Simulation summary

Formula & Symmetry & Case & Functional & Result \\
\hline
FeGeF7 & P42/mmc & - & r²SCAN+U+rVV10 & crystallographic density D$_{x}$ 3.02 g/cm3; energy relative to competing phases 190 meV per atom \\
VAl$_{2}$O$_{4}$ & P$\bar{3}$m1 & - & r²SCAN+U & crystallographic density D$_{x}$ 4.15 g/cm3; energy relative to competing phases 71 meV per atom \\
Hf$_{2}$Cu$_{2}$O$_{5}$ & C2/m & - & r2SCAN & magnetic moment 0.0 μ_B/atom \\
Ca2Al5F19 & P-1 & - & r2SCAN & magnetic moment 0.0 μ_B/atom \\
Sn$_{3}$O$_{4}$ (tritin tetroxide) & C2/m & - & r²SCAN+rVV10 & energy relative to competing phases 83 meV per atom \\
MnN (manganese mononitride) & P6$_{3}$mc & - & r2SCAN & modulus of rigidity 44 GPa; tensile modulus 121 GPa \\
Ti$_{2}$SiS$_{5}$ & P$\bar{1}$ & - & r²SCAN+rVV10 & crystallographic density D$_{x}$ 3.02 g/cm3; energy relative to competing phases 57 meV per atom; E$_{coh}$ 5.02 eV atom⁻¹; Fermi-level density of states 0.30 per eV per atom \\
SnSiS$_{3}$ & C2/m & - & rev-vdW-DF2 & crystallographic density D$_{x}$ 3.37 g/cm3; energy relative to competing phases 78 meV per atom \\
ScAg$_{2}$YO$_{4}$ & P2/c & - & r2SCAN & mean atomic volume 15 Å³ per atom \\
NbInO$_{3}$ & P2$_{1}$/c & non-spin-polarized & r2SCAN & mean atomic volume 15 Å³ per atom \\
Mn$_{2}$O$_{5}$B & Cmcm & - & HSE06 & enthalpy of formation -1.8 eV atom⁻¹ \\
triclinic ScNi2ErO5 & P-1, triclinic & - & r²SCAN+U & mean atomic volume 11 Å³ per atom \\
GaY$_{2}$P$_{3}$ & P3m1 & - & r²SCAN+rVV10 & crystallographic density D$_{x}$ 4.30 g/cm3; energy relative to competing phases 35 meV per atom; E$_{coh}$ 5.12 eV atom⁻¹; Fermi-level density of states 0.09 per eV per atom \\
WHgI$_{6}$ & P$\bar{1}$ & - & r²SCAN+rVV10 & enthalpy of formation -0.2 eV atom⁻¹ \\
Cd$_{2}$AsI & I$\bar{4}$2d & - & r²SCAN+rVV10 & magnetic moment 0.0 μ_B/atom \\
SrNiSe$_{2}$O$_{8}$ & R$\bar{3}$ & - & PBEsol+DMFT at 600 K, paramagnetic & maximum instantaneous local moment along a single axis (DMFT) 1.91 μ_B; maximum persistent local magnetic moment along one axis in the paramagnetic state (DMFT) 1.90 μ_B; paramagnetic DFT+DMFT gap 3.8 eV \\